First-principles data

* Ti2PdSn (I4/mmm): r²SCAN electrons per atom (filled shells, Sn 5p) 3.1, band centre from the Fermi level (filled shells, Sn 5p) -3.29 eV
* SrMg5In7 (Imm2): r²SCAN electrons per atom (filled shells, In 5s) 1.4, band centre from the Fermi level (filled shells, In 5s) -5.27 eV, electrons per atom (filled shells, In 5p) 2.5, band centre from the Fermi level (filled shells, In 5p) -2.83 eV
* Cm3Os2O10 (P-1): r²SCAN electrons per atom (filled shells, Cm 6d) 1.1, band centre from the Fermi level (filled shells, Cm 6d) -4.29 eV, electrons per atom (filled shells, Cm 5f) 7.1, band centre from the Fermi level (filled shells, Cm 5f) -1.79 eV, electrons per atom (filled shells, Os 5d) 5.2, band centre from the Fermi level (filled shells, Os 5d) -5.52 eV
* Cr4P3 (C2/m): r²SCAN electrons per atom (filled shells, Cr 3d) 5.1, band centre from the Fermi level (filled shells, Cr 3d) -2.54 eV, electrons per atom (filled shells, P 3p) 3.8, band centre from the Fermi level (filled shells, P 3p) -4.37 eV
* La2Ni4RhGe3 (P-4m2): r²SCAN electrons per atom (filled shells, La 5d) 2.3, band centre from the Fermi level (filled shells, La 5d) -2.77 eV, electrons per atom (filled shells, La 4f) 0.2, band centre from the Fermi level (filled shells, La 4f) -1.89 eV, electrons per atom (filled shells, Ni 3d) 8.8, band centre from the Fermi level (filled shells, Ni 3d) -1.96 eV
* V4Rh5Cu (P4/mmm): r²SCAN electrons per atom (filled shells, V 3d) 3.8, band centre from the Fermi level (filled shells, V 3d) -2.14 eV, electrons per atom (filled shells, Rh 4d) 8.3, band centre from the Fermi level (filled shells, Rh 4d) -3.14 eV, electrons per atom (filled shells, Cu 3d) 9.7, band centre from the Fermi level (filled shells, Cu 3d) -2.48 eV
* Li3V5O10 (P-1): r²SCAN+U electrons per atom (filled shells, V 3d) 3.1, band centre from the valence band top (filled shells, V 3d) -3.10 eV, electrons per atom (filled shells, O 2p) 5.0, band centre from the valence band top (filled shells, O 2p) -4.37 eV
* Na6WP4 (P63mc): r²SCAN electrons per atom (filled shells, W 5d) 4.9, electrons per atom (filled shells, P 3p) 4.3, band centre from the valence band top (filled shells, P 3p) -1.68 eV
* C10H7BF2 (P21/c): r²SCAN+rVV10 electrons per atom (filled shells, F 2p) 5.5, band centre from the valence band top (filled shells, F 2p) -6.53 eV
* Sm2Cu(SO4)2(TeO3)2 (P-1): r²SCAN+U electrons per atom (filled shells, Sm 5d) 1.1, band centre from the valence band top (filled shells, Sm 5d) -3.51 eV, electrons per atom (filled shells, Cu 3d) 9.2, band centre from the valence band top (filled shells, Cu 3d) -2.89 eV, electrons per atom (filled shells, Te 5s) 1.4, band centre from the valence band top (filled shells, Te 5s) -7.81 eV
* Pd2CuSn (Fm-3m): r²SCAN electrons per atom (filled shells, Pd 4d) 9.4, band centre from the Fermi level (filled shells, Pd 4d) -3.42 eV, electrons per atom (filled shells, Cu 3d) 9.8, band centre from the Fermi level (filled shells, Cu 3d) -2.56 eV, electrons per atom (filled shells, Sn 5s) 1.3, band centre from the Fermi level (filled shells, Sn 5s) -8.48 eV
* Sr8InGa2 (Imm2): r²SCAN electrons per atom (filled shells, Ga 4p) 3.6, band centre from the Fermi level (filled shells, Ga 4p) -0.88 eV
* MgRh6Ir (Fm-3m): r²SCAN electrons per atom (filled shells, Rh 4d) 8.3, band centre from the Fermi level (filled shells, Rh 4d) -2.84 eV, electrons per atom (filled shells, Ir 5d) 7.8, band centre from the Fermi level (filled shells, Ir 5d) -3.51 eV
* La5Zn4In (P4/mmm): r²SCAN electrons per atom (filled shells, In 5s) 1.2, band centre from the Fermi level (filled shells, In 5s) -5.24 eV, electrons per atom (filled shells, In 5p) 2.0, band centre from the Fermi level (filled shells, In 5p) -1.41 eV
* NaCuPtO4 (C2/m): r²SCAN+U electrons per atom (filled shells, Cu 3d) 9.2, band centre from the Fermi level (filled shells, Cu 3d) -4.03 eV, electrons per atom (filled shells, Pt 5d) 7.5, band centre from the Fermi level (filled shells, Pt 5d) -4.14 eV, electrons per atom (filled shells, O 2p) 4.9, band centre from the Fermi level (filled shells, O 2p) -3.59 eV
* RbLuZnSe3 (Cmcm): r²SCAN+rVV10 electrons per atom (filled shells, Rb 4p) 6.0, band centre from the valence band top (filled shells, Rb 4p) -10.56 eV, electrons per atom (filled shells, Lu 5d) 2.0, electrons per atom (filled shells, Lu 4f) 14, band centre from the valence band top (filled shells, Lu 4f) -4.29 eV, electrons per atom (filled shells, Zn 3d) 10
* Y3Co2In (P4/mmm): r²SCAN electrons per atom (filled shells, In 5p) 2.3, band centre from the Fermi level (filled shells, In 5p) -2.04 eV
* C54 TiSi2 (Fddd): r²SCAN electrons per atom (filled shells, Ti 3d) 3.2, band centre from the Fermi level (filled shells, Ti 3d) -1.90 eV, electrons per atom (filled shells, Si 3p) 2.8, band centre from the Fermi level (filled shells, Si 3p) -4.00 eV
* Hf2ReRh (Fm-3m): r²SCAN electrons per atom (filled shells, Hf 5d) 2.9, band centre from the Fermi level (filled shells, Hf 5d) -2.86 eV, electrons per atom (filled shells, Re 5d) 6.2, band centre from the Fermi level (filled shells, Re 5d) -2.18 eV, electrons per atom (filled shells, Rh 4d) 8.2, band centre from the Fermi level (filled shells, Rh 4d) -3.35 eV
* C10H14B2CdCl4N2O4 (P-1): r²SCAN+rVV10 electrons per atom (filled shells, B 2p) 1.3, band centre from the valence band top (filled shells, B 2p) -5.05 eV, electrons per atom (filled shells, C 2p) 2.8, band centre from the valence band top (filled shells, C 2p) -4.99 eV, electrons per atom (filled shells, O 2p) 4.9, band centre from the valence band top (filled shells, O 2p) -4.20 eV
* Cs2AgTaSe4 (Fddd): r²SCAN+rVV10 electrons per atom (filled shells, Cs 5p) 6.0, band centre from the valence band top (filled shells, Cs 5p) -7.96 eV, electrons per atom (filled shells, Ag 4d) 9.8, band centre from the valence band top (filled shells, Ag 4d) -3.51 eV, electrons per atom (filled shells, Ta 5d) 3.8, electrons per atom (filled shells, Se 4p) 4.7
* Cs2RbSnF6 (R-3m): r²SCAN electrons per atom (filled shells, Sn 5p) 0.7, band centre from the valence band top (filled shells, Sn 5p) -5.44 eV, electrons per atom (filled shells, F 2p) 5.7, band centre from the valence band top (filled shells, F 2p) -4.32 eV
* Cs3UPu2Se6 (C2/m): r²SCAN+rVV10 electrons per atom (filled shells, Pu 5f) 5.3, band centre from the valence band top (filled shells, Pu 5f) -1.15 eV, electrons per atom (filled shells, Se 4p) 4.7, band centre from the valence band top (filled shells, Se 4p) -3.05 eV
* HfTaMn4 (P-3m1): r²SCAN electrons per atom (filled shells, Hf 5d) 3.2, band centre from the Fermi level (filled shells, Hf 5d) -2.06 eV, electrons per atom (filled shells, Ta 5d) 4.1, band centre from the Fermi level (filled shells, Ta 5d) -2.09 eV, electrons per atom (filled shells, Mn 3d) 5.7, band centre from the Fermi level (filled shells, Mn 3d) -2.77 eV